Within r2SCAN+rVV10, Sc₃CsTe₅ (C2/m) is found to have a calculated minimum vertical gap between the valence and conduction bands of 0.40 eV.

Li2MgO2 (Pmma) was studied in hybrid DFT (HSE06), where its calculated minimum vertical gap between the valence and conduction bands equals 5.80 eV, its ρ equals 2.32 g/cm^3 and its E_hull (compound itself excluded from the hull) equals 79 meV/atom.

CaMg2AsP (Pnma) was studied in hybrid DFT (HSE06), where its calculated minimum vertical gap between the valence and conduction bands equals 2.28 eV.

MgAl2Si10O24 (P1) was studied in hybrid DFT (HSE06), where its calculated minimum vertical gap between the valence and conduction bands equals 5.83 eV.

As measured, AlF3 (R-3c) has a band gap of 11.0 eV (approximate value). Within hybrid DFT (HSE06), rhombohedral aluminum trifluoride is found to have a calculated minimum vertical gap between the valence and conduction bands of 10.53 eV.

CaGe(BO3)2 (R-3) was studied in hybrid DFT (HSE06), where its calculated minimum vertical gap between the valence and conduction bands equals 6.98 eV, its calculated E_g (with SOC) equals 6.73 eV, its ρ equals 3.81 g/cm^3 and its E_hull (compound itself excluded from the hull) equals 16 meV/atom.

Cd2TeS (R3m) was studied in hybrid DFT (HSE06), where its calculated minimum vertical gap between the valence and conduction bands equals 0.88 eV and its calculated E_g (with SOC) equals 0.58 eV.

Within hybrid DFT (HSE06), Be₃Cs₁₁Ge₄F₁₃ (R3) is found to have a calculated minimum vertical gap between the valence and conduction bands of 2.62 eV and a calculated E_g (with SOC) of 2.51 eV.

TlAt (Cmcm) was studied in HSE06+D3, where its calculated minimum vertical gap between the valence and conduction bands equals 1.92 eV and its ρ equals 8.94 g/cm^3.

PbSiO₄ (I4₁/amd) was studied in hybrid DFT (HSE06), where its calculated minimum vertical gap between the valence and conduction bands equals 2.00 eV and its calculated E_g (with SOC) equals 2.03 eV.

Al₃GaSb₂As₂ (P4̄m2) was studied in r2SCAN+rVV10, where its calculated minimum vertical gap between the valence and conduction bands equals 0.91 eV.

Within hybrid DFT (HSE06), Re₃InN₆ (P6₃22) is found to have a calculated minimum vertical gap between the valence and conduction bands of 1.12 eV and a calculated E_g (with SOC) of 1.08 eV.